PBE+D3(BJ) gives a (111)-oriented cubic silver oxide surface (Pn$\bar{3}$m) (film 10.9 angstroms in thickness) an ionization energy of 5.0 eV. r²SCAN predicts that P substituting for S in Cd2SSe (P-4m2) (1 in 8) has a lattice constant a of 4.247 Å, a lattice constant c of 5.999 Å, a mean distance from the doped site to its 4 nearest neighbours of 2.505 Å and a change in volume per atom of -0.032 %.